tetragonal K2GeBr6 in P4/mnc | PBE+D3(BJ) | effective mass of electrons: 0.46 mₑ
monoclinic Ge4N4OS in Cm, uniaxially strained by +2% along [010] | PBE+D2 | effective mass of electrons: 0.29 mₑ
NaLaZr2O6 in P4/mmm | DFT-PBEsol (remark: doubtful) | effective mass of electrons: 0.59 mₑ
tetragonal Zn2SnMgO4 in P-42m | GLLB-SC | effective mass of electrons: 0.54 mₑ
Ca2ZrHfO6 in Fm-3m | DFT-r2SCAN | effective mass of electrons: 0.52 mₑ
SrPbTi2O6 in P4/mmm, -1.2% biaxial strain in the (001) plane | DFT-r2SCAN (remark: doubtful) | effective mass of electrons: 0.66 mₑ
tetragonal ZrSnPb2O6 in P4/mmm | DFT-PBE | effective mass of electrons: 0.29 mₑ
orthorhombic KBSi2O6 in P212121 | DFT-r2SCAN | effective mass of electrons: 0.52 mₑ
CaSnZr2O6 in Pmm2 | WC (remark: doubtful: it relaxed to a cell whose proportions differ from the given one's by over 8%) | effective mass of electrons: 0.81 mₑ
tetragonal AlLuN2 in I41/amd | DFT-PBEsol (remark: doubtful) | effective mass of electrons: 0.30 mₑ
TiSiC2 in P3m1 | WC | effective mass of electrons: 0.91 mₑ
cubic LaBaLiTeO6 in F-43m, under 16 GPa | DFT-PBEsol | effective mass of electrons: 1.26 mₑ
MgZnAl4O8 in F-43m, +1.5% biaxial strain in the (111) plane | DFT-PBEsol | effective mass of electrons: 0.35 mₑ
trigonal MgPbSeTe in P3m1 | DFT-PBEsol | effective mass of electrons: 0.40 mₑ
buetschliite (CaK2C2O6), (0001) in-plane biaxial strain of +3%, no out-of-plane cell relaxation | PBE+D4 | effective mass of electrons: 0.74 mₑ
orthorhombic Al5P4As in Imm2, [100] axis strained by -3%, remaining dimensions unchanged | PBE+D3(BJ) (remark: doubtful) | effective mass of electrons: 0.33 mₑ
LiBr2F in P4/mmm | revTPSS | effective mass of electrons: 0.38 mₑ
stannous selenide, 2D slab, isotropic in-plane strain of -2% | DFT-PBEsol | effective mass of electrons: 0.09 mₑ
orthorhombic ferrous disulfide, biaxial ε_∥ = +1.5%, (001) plane | WC | effective mass of electrons: 1.50 mₑ
H2HgSnO4 in Pmc21 | SCAN | effective mass of electrons: 0.24 mₑ
tetragonal SnPbCs2Cl6 in P4/mmm, shear strain of +2.25% between the [110] and [001] directions | DFT-PBE (remark: doubtful: the result may have an error that comes from the set-up or the analysis) | effective mass of electrons: 0.27 mₑ
tetragonal Sn2Pb3Se2Te3 in I4mm, uniaxially strained by -3% along [110] | DFT-PBEsol (remark: doubtful: the gap is so narrow that the bands may be inverted) | effective mass of electrons: 0.15 mₑ
hexagonal silicon(IV) oxide in P6222, uniaxially strained by +2% along [0001] | GLLB-SC | effective mass of electrons: 0.56 mₑ [expt.: SiO2 (amorphous): electron mass 0.5 m_e (film, tunnelling effective mass, thermally grown thin oxide, Fowler-Nordheim tunnelling)]
rutile germanium(IV) oxide, uniaxially strained by +2% along [001] | DFT-PBEsol | effective mass of electrons: 0.22 mₑ
tetragonal BiMgCaF in P4/nmm | DFT-r2SCAN (remark: doubtful) | effective mass of electrons: 0.24 mₑ
ReVSe4, 2D slab, same cell size and shape as VReS4 | DFT (LDA) | effective mass of electrons: 0.50 mₑ
tetragonal LiKH2S2 in P-4m2, under 12 GPa | DFT-PBEsol | effective mass of electrons: 0.30 mₑ
β-salt of tartar, uniaxially strained by +0.5% along [010] | DFT-PBE | effective mass of electrons: 0.60 mₑ
monoclinic In2Sc5N7 in C2/m | DFT-r2SCAN | effective mass of electrons: 0.42 mₑ
ZrGeO4 in P-4m2 | DFT-PBE | effective mass of electrons: 0.25 mₑ
trigonal GaAlP2 in P3m1, (0001) in-plane biaxial strain of +2%, no out-of-plane cell relaxation | DFT-PBE | effective mass of electrons: 0.14 mₑ
rhombohedral PbAs2O2Te2 in R-3m | rVV10 | effective mass of electrons: 0.07 mₑ